When Tl2SnF6 (space group P-3m1) is calculated with r2SCAN+rVV10, the density is 7.27 g/cm³, the energy above competing phases is -67 meV/atom and the cohesive energy is 3.99 eV/atom. Experiment gives CsIBr2 (Pnma) a density of 4.25 g/cm³ (298 K). We ran r²SCAN on CsIBr2 (cesium dibromoiodide) (space group R-3m) and found that its density is 4.27 g/cm³, its energy above competing phases is -39 meV/atom and its cohesive energy is 2.27 eV/atom.